Crystal & Space group & Method & Result & experiment \\
\hline
elemental lead & Fm-3m & r²SCAN & calculated density 11.03 g/cm^3; ΔE vs. competing phases -1 meV/atom; cohesive energy of the solid 2.82 eV atom⁻¹; N(E_F) 0.49 per eV per atom & density = 11373 kg/m³ (293 K), cohesive energy = 195.2 kJ/mol \\
Sr2Cu2ZrS5 & C2/m & r²SCAN & calculated density 4.45 g/cm^3; ΔE vs. competing phases -40 meV/atom; cohesive energy of the solid 4.82 eV atom⁻¹ & - \\
Ga2TeS2 & I4_1md & r2SCAN+rVV10 & calculated density 4.32 g/cm^3; ΔE vs. competing phases -18 meV/atom; cohesive energy of the solid 3.61 eV atom⁻¹ & - \\
CuFeCr4Se8 & F-43m & r²SCAN & calculated density 5.59 g/cm^3; ΔE vs. competing phases -13 meV/atom; cohesive energy of the solid 3.78 eV atom⁻¹ & - \\
MnTi2S6 & P-31m & r²SCAN & calculated density 3.15 g/cm^3; ΔE vs. competing phases 20 meV/atom; cohesive energy of the solid 4.61 eV atom⁻¹ & - \\
NaHgF3 & R3c & rev-vdW-DF2 & calculated density 6.16 g/cm^3; ΔE vs. competing phases 3 meV/atom & - \\
Ho2Pt5Si2 & P4/mmm & r²SCAN & calculated density 14.83 g/cm^3; ΔE vs. competing phases 18 meV/atom; N(E_F) 0.40 per eV per atom & - \\
CuBe2GaS4 & I-4 & r²SCAN & calculated density 3.55 g/cm^3; ΔE vs. competing phases 16 meV/atom; cohesive energy of the solid 4.22 eV atom⁻¹ & - \\
CsNO2 & P3121 & rev-vdW-DF2 & calculated density 3.75 g/cm^3; ΔE vs. competing phases -15 meV/atom & CsNO2 (cubic, Pm-3m): density = 3.5 g/cm³ \\
yttrium nickelate & Pnma & r²SCAN & calculated density 6.18 g/cm^3; ΔE vs. competing phases -52 meV/atom & - \\
double perovskite strontium nickel molybdate & I4/m & r²SCAN & calculated density 5.84 g/cm^3; ΔE vs. competing phases -28 meV/atom; cohesive energy of the solid 5.61 eV atom⁻¹ & - \\
BaRhBi2 & Cmcm & GGA-PBEsol & calculated density 9.40 g/cm^3; ΔE vs. competing phases -30 meV/atom; N(E_F) 0.49 per eV per atom & - \\